Relaxed structures from a DFT study of SiH2Cl2 adsorbed on fluorinated α-Al2O3(0001), with 5.1 terminal F and 5.1 bridging F per nm²

They can include metastable forms and reference structures, such as a clean host or a free molecule. Learned potentials proposed many of the starting structures, and made any amorphous part.

A slab (Al56Cl2F28H2O70Si), relaxed in r2SCAN+rVV10 with the first 42 atoms held:
159
Lattice="12.5758 0 0 -6.2879 10.891 0 0 0 32" pbc="T T F"
F 8.126 1.446 5.001
F 3.639 3.002 5.001
F -0.848 4.56 5
F 7.23 6.113 5.001
F 2.74 7.672 5
F -1.755 9.225 5
F 6.331 10.783 5
Al 0.031 0.167 6.603
Al 8.114 1.724 6.604
Al 3.624 3.28 6.603
Al -0.867 4.836 6.604
Al 7.217 6.391 6.604
Al 2.726 7.947 6.604
Al -1.766 9.503 6.603
F 8.436 0.029 7.319
F 3.944 1.585 7.319
F -0.547 3.14 7.318
F 7.538 4.697 7.318
F 3.046 6.253 7.318
F -1.444 7.808 7.318
F 6.639 9.364 7.318
O 11.106 0.622 7.385
O 1.325 1.072 7.357
O 6.614 2.178 7.385
O 9.409 2.628 7.357
O 2.123 3.734 7.385
O 4.918 4.184 7.357
O -2.368 5.29 7.385
O 0.427 5.74 7.357
O 5.716 6.846 7.385
O -4.065 7.295 7.357
O 1.225 8.402 7.385
O 4.02 8.852 7.357
O -3.267 9.957 7.385
O -0.472 10.407 7.357
Al 5.508 1.033 8.221
Al 1.017 2.589 8.221
Al 9.102 4.145 8.221
Al 4.61 5.701 8.221
Al 0.118 7.257 8.221
Al -4.372 8.813 8.221
Al 3.712 10.369 8.221
Al 2.662 0.47 8.543
Al 10.748 2.025 8.541
Al 6.255 3.581 8.544
Al 1.765 5.138 8.543
Al -2.727 6.694 8.542
Al 5.358 8.25 8.544
Al 0.865 9.805 8.544
O 4.29 0.111 9.467
O 6.813 0.525 9.488
O 9.61 0.9 9.467
O -0.205 1.669 9.463
O 2.323 2.084 9.485
O 5.118 2.456 9.47
O 7.882 3.221 9.468
O 10.405 3.637 9.488
O 0.627 4.014 9.468
O 3.391 4.778 9.47
O 5.914 5.194 9.49
O 8.712 5.567 9.467
O -1.1 6.333 9.469
O 1.424 6.75 9.49
O 4.221 7.123 9.47
O 6.985 7.887 9.467
O -3.066 8.302 9.486
O -0.272 8.679 9.47
O 2.492 9.444 9.47
O 5.015 9.862 9.487
O -4.762 10.234 9.464
Al 0.016 0.013 10.296
Al 8.098 1.563 10.293
Al 3.606 3.12 10.298
Al -0.885 4.678 10.294
Al 7.203 6.234 10.294
Al 2.71 7.79 10.297
Al -1.786 9.347 10.298
Al 5.368 1.029 10.825
Al 0.885 2.588 10.817
Al 8.969 4.141 10.819
Al 4.478 5.699 10.823
Al -0.015 7.255 10.821
Al -4.505 8.812 10.824
Al 3.584 10.363 10.822
O 11.154 0.513 11.632
O 1.098 0.941 11.631
O 6.66 2.068 11.63
O -0.627 3.252 11.65
O 2.169 3.629 11.631
O 7.456 4.807 11.648
O -2.32 5.182 11.627
O 5.764 6.741 11.637
O 1.272 8.292 11.634
O 6.552 9.47 11.636
O -3.207 9.847 11.615
O 8.359 0.138 11.652
O 3.857 1.691 11.66
O 9.187 2.485 11.652
O 4.695 4.041 11.651
O 0.205 5.6 11.655
O 2.965 6.363 11.657
O 8.288 7.155 11.654
O -1.522 7.917 11.659
O 3.798 8.707 11.655
O -0.69 10.264 11.652
Al 2.704 0.554 12.604
Al 10.82 2.119 12.576
Al 6.32 3.682 12.573
Al 1.83 5.236 12.584
Al -2.664 6.798 12.581
Al 5.436 8.355 12.588
Al 0.933 9.905 12.578
Al 12.48 0.001 12.893
Al 7.969 1.559 12.885
Al 3.473 3.112 12.89
Al -1.015 4.67 12.884
Al 7.069 6.235 12.889
Al 2.582 7.786 12.891
Al -1.922 9.347 12.891
O 6.865 0.42 13.736
O 2.367 1.985 13.745
O 10.457 3.527 13.736
O 5.965 5.088 13.733
O 1.469 6.647 13.748
O -3.016 8.209 13.75
O 5.07 9.757 13.736
F -4.804 10.374 13.684
F 9.533 1.012 13.811
O -0.422 1.52 13.762
F 5.043 2.571 13.813
O 7.657 3.072 13.761
F 0.551 4.126 13.803
O 3.175 4.636 13.762
F 8.644 5.659 13.772
O -1.329 6.18 13.764
F 4.146 7.231 13.809
O 6.775 7.743 13.787
F -0.345 8.791 13.812
O 2.274 9.3 13.766
O -2.21 10.861 13.764
Al 5.364 0.878 14.511
Al 0.865 2.424 14.522
Al 8.951 3.98 14.495
Al 4.468 5.535 14.526
Al -0.041 7.099 14.502
Al 3.57 10.209 14.511
Al -4.495 8.544 14.656
F -4.079 7.105 15.934
F -4.679 9.505 15.993
F 5.361 1.12 16.124
F 0.827 2.733 16.123
F 8.923 4.256 16.107
F -0.171 7.341 16.116
F 3.542 10.457 16.123
Cl 4.479 5.826 16.573
Si -3.522 7.264 17.509
H -2.71 8.483 17.502
H -2.802 6.015 17.756
Cl 7.417 7.425 18.663

A slab (Al56F28O70), relaxed in r2SCAN+rVV10 with the first 42 atoms held:
154
Lattice="12.5758 0 0 -6.2879 10.891 0 0 0 28" pbc="T T F"
F 8.126 1.446 5.001
F 3.639 3.002 5.001
F -0.848 4.56 5
F 7.23 6.113 5.001
F 2.74 7.672 5
F -1.755 9.225 5
F 6.331 10.783 5
Al 0.031 0.167 6.603
Al 8.114 1.724 6.604
Al 3.624 3.28 6.603
Al -0.867 4.836 6.604
Al 7.217 6.391 6.604
Al 2.726 7.947 6.604
Al -1.766 9.503 6.603
F 8.436 0.029 7.319
F 3.944 1.585 7.319
F -0.547 3.14 7.318
F 7.538 4.697 7.318
F 3.046 6.253 7.318
F -1.444 7.808 7.318
F 6.639 9.364 7.318
O 11.106 0.622 7.385
O 1.325 1.072 7.357
O 6.614 2.178 7.385
O 9.409 2.628 7.357
O 2.123 3.734 7.385
O 4.918 4.184 7.357
O -2.368 5.29 7.385
O 0.427 5.74 7.357
O 5.716 6.846 7.385
O -4.065 7.295 7.357
O 1.225 8.402 7.385
O 4.02 8.852 7.357
O -3.267 9.957 7.385
O -0.472 10.407 7.357
Al 5.508 1.033 8.221
Al 1.017 2.589 8.221
Al 9.102 4.145 8.221
Al 4.61 5.701 8.221
Al 0.118 7.257 8.221
Al -4.372 8.813 8.221
Al 3.712 10.369 8.221
Al 2.661 0.469 8.543
Al 10.75 2.024 8.541
Al 6.252 3.582 8.544
Al 1.771 5.141 8.541
Al -2.731 6.693 8.547
Al 5.355 8.249 8.544
Al 0.867 9.803 8.538
O 4.288 0.107 9.463
O 6.81 0.524 9.484
O 9.608 0.915 9.474
O -0.202 1.67 9.468
O 2.32 2.082 9.485
O 5.12 2.452 9.466
O 7.885 3.221 9.479
O 10.404 3.643 9.498
O 0.632 4.011 9.463
O 3.393 4.775 9.463
O 5.929 5.185 9.497
O 8.706 5.564 9.485
O -1.107 6.324 9.476
O 1.423 6.752 9.486
O 4.223 7.12 9.463
O 6.984 7.89 9.471
O -3.068 8.299 9.487
O -0.271 8.676 9.461
O 2.489 9.456 9.452
O 5.021 9.87 9.475
O -4.762 10.233 9.468
Al 0.016 0.006 10.295
Al 8.086 1.56 10.295
Al 3.607 3.12 10.296
Al -0.865 4.672 10.286
Al 7.191 6.248 10.319
Al 2.716 7.8 10.303
Al -1.782 9.342 10.288
Al 5.369 1.025 10.819
Al 0.895 2.583 10.821
Al 8.965 4.145 10.803
Al 4.467 5.697 10.832
Al 0.007 7.252 10.817
Al -4.52 8.806 10.834
Al 3.582 10.371 10.808
O 8.355 0.144 11.638
O 11.159 0.523 11.616
O 1.105 0.925 11.644
O 3.852 1.686 11.633
O 6.673 2.065 11.622
O 2.169 3.625 11.631
O 4.69 4.032 11.636
O 0.206 5.594 11.648
O 2.959 6.365 11.633
O 5.773 6.719 11.617
O -1.511 7.922 11.637
O 1.277 8.293 11.627
O 3.791 8.742 11.599
O -3.22 9.841 11.625
O -0.696 10.26 11.641
O 9.193 2.517 11.707
O -0.626 3.257 11.65
O -2.352 5.17 11.684
O 8.287 7.137 11.663
O 6.546 9.468 11.659
O 7.494 4.773 11.751
Al -2.646 6.829 12.542
Al 2.731 0.562 12.575
Al 10.843 2.102 12.57
Al 6.262 3.653 12.593
Al 1.887 5.245 12.619
Al 5.369 8.347 12.628
Al 0.935 9.883 12.572
Al 12.47 0.002 12.886
Al 7.957 1.505 12.886
Al 3.463 3.108 12.895
Al -0.957 4.698 12.875
Al 6.958 6.221 12.94
Al 2.614 7.781 12.911
Al -1.906 9.349 12.886
F 4.178 7.396 13.642
O 6.846 0.392 13.719
O -0.406 1.532 13.747
O 2.368 1.957 13.735
F 5.072 2.483 13.699
O 1.465 6.651 13.73
O -3.014 8.196 13.72
O 5.068 9.802 13.745
F 9.54 1.019 13.789
O 7.616 2.991 13.829
O 10.521 3.537 13.782
F 0.557 4.127 13.812
O 3.182 4.609 13.778
O 5.946 5.024 13.778
O -1.33 6.193 13.757
O 6.771 7.76 13.763
F -0.351 8.786 13.803
O 2.268 9.315 13.752
F -4.832 10.347 13.807
O -2.225 10.852 13.758
Al 8.929 4.01 14.044
F 8.581 5.691 14.013
Al 5.359 0.845 14.541
Al 0.883 2.428 14.522
Al -0.027 7.1 14.515
Al -4.513 8.656 14.507
Al 3.562 10.191 14.533
Al 4.521 5.041 14.923
F 4.698 3.668 15.85
F 4.374 6.374 15.882
F 0.794 2.701 16.124
F -0.106 7.32 16.126
F -4.478 8.882 16.119
F 3.512 10.556 16.119
F 5.427 0.882 16.161
